[DFT (r2SCAN)] B19 MoIr in Pmma, #51, (001) in-plane biaxial strain of +1% (remark: without LO-TO splitting): highest-frequency Γ mode without LO–TO splitting = 219 1/cm
[MACE-MPA-0 (machine-learned potential)] tetragonal Pb₄CGe₃ in P4̄m2, #115, (001) in-plane biaxial strain of -3%: E_strain = 7.781 meV per atom, average in-plane stress (tensile positive) = -1.361 GPa
[DFT-PBEsol] orthorhombic InBSb₂ in Pmm2, #25: D_calc = 6.837 g/cm^3, average nearest-neighbor distance = 2.797 Å, unit-cell edge length a = 5.359 Å, unit-cell edge length b = 5.394 Å, cell parameter along the c axis = 3.102 Å, mean B-site bond distance (CN = 6) = 2.902 Å
[hybrid DFT (HSE06)] cubic MgLaYAl in F4̄3m, #216: volume per atom = 26.9 Å³/atom
[DFT (LDA)] rhombohedral ordered In₀.₇₅Al₀.₂₅Bi in R3m, #160, at the lattice parameters of In₃AlSb₄: density of states N(E) averaged over approximately EF ± 0.2 eV = 0.059 states/eV per atom
[DFT-PBEsol] rhombohedral AuCrO₂ in R3̄m, #166 (remark: not the ground state; without LO-TO splitting): highest-frequency Γ mode without LO–TO splitting = 614 1/cm
[DFT (LDA)] AuZn5 in P-62m, at 10 GPa: volume per atom = 13.0 Å³/atom
[DFT (r2SCAN)] tetragonal Ca₂Ir₂GaSi in P4mm, #99: formation energy = -0.79 eV per atom